Computed values

Zr3O (space group R32) | DFT (r2SCAN) | rms Fermi velocity √⟨v_F²⟩: 0.24 ×10⁶ m/s | total DOS at the Fermi level (both spins): 0.34 per eV per atom | λ: 0.24 | electron-phonon coupling parameter for transport: 0.25 | phonon energy at which the cumulative transport electron-phonon coupling reaches half its total: 18 meV | phonon energy at 50% accumulation of the 77 K electrical resistivity: 15 meV